First-principles data

DD-PBE0 on HSE06 geometries gives Ir on Al's site in alpha-Al2O3 [R-3c] (charge -3, spin 1/2, about C1 symmetry, nucleus: Ir with 3 O at 1.98 to 2.25 Å, part of the defect and with the most spin) (remark: transition-metal guests' couplings missed their lab check; this charge is never the stable one; the orbital term is left out, and may be large; the isotropic part lacks core polarization) an anisotropic ¹⁹³Ir hyperfine constant b (A∥ = a + 2b) of -14.7 MHz.
HSE06 hybrid DFT predicts that an Ir substitutional on Ti (Ir$_\text{Ti}$) in tetragonal STO (charge 0, spin 1/2, about C1 symmetry, nucleus: Ir with 6 O at 1.95 to 2.01 Å, part of the defect and with the most spin) (remark: transition-metal guests' couplings missed their lab check; some of the distortion may be the host's own; the orbital term is left out, and may be large; the isotropic part lacks core polarization; in a test radical the isotropic part was over 25% off the all-electron value) has an anisotropic ¹⁹³Ir hyperfine constant b (A∥ = a + 2b) of -21.8 MHz.
r2SCAN on HSE06 geometries predicts that an Ir substitutional on Ti (Ir$_\text{Ti}$) in rutile (titania) (charge +1, spin 1, about D2h symmetry, nucleus: Ir with 6 O at 1.91 to 1.97 Å, part of the defect and with the most spin) (remark: transition-metal guests' couplings missed their lab check; the orbital term is left out, and may be large; the isotropic part lacks core polarization; in a test radical the isotropic part was over 25% off the all-electron value) has an anisotropic ¹⁹³Ir hyperfine constant b (A∥ = a + 2b) of 8.75 MHz.